Calculated properties

## antiperovskite Ca3PbO
HSE06 results
ΔE_f: -1.62 eV atom⁻¹

## Nd2Ti2O5Se2 in I4/mmm
r2SCAN results
ε_s: 165.3